{"compound": "wurtzite AlN", "system": "Zr-vacancy pair (Zr_Al–V_N), charge -1, spin 1/2, about Cs symmetry, nucleus: N with 4 Al at 1.88 to 1.92 Å, 4.12 Å from the atom with the most spin, mean of 2 alike", "method": "DFT-HSE06", "smallest-magnitude principal value of the ¹⁴N hyperfine tensor [MHz]": 2.46, "¹⁴N HFC principal value Aii (second largest in magnitude) [MHz]": 2.54, "largest-magnitude principal value of the ¹⁴N hyperfine tensor [MHz]": 4.24, "core contribution to A_iso(¹⁴N) [MHz]": -0.40}